We ran DFT-PBE on wurtzite ZnS (112̄0) (film thickness 5.8 Å) and found that its average distance from each atom to its closest neighbor is 2.294 Å, its extent of the slab's atomic coordinates along the surface normal is 4.069 Å and its minimum distance between any two atoms is 2.264 Å.

We ran PBE+D3(BJ) on ordered GaTe₀.₂₅Se₀.₇₅ [P2/m] and found that its harmonic average of the effective mass of holes over crystal directions is 0.183 m_e.

We ran DFT-PBE on hexagonal close-packed Mg (0001) (film thickness 20.6 Å) and found that its average DOS within approximately ±0.2 eV of the Fermi level is 0.430 states/eV per atom.

We ran DFT-PBEsol on L10 NiCu (110) (film thickness 5.2 Å) and found that its work function is 4.98 eV.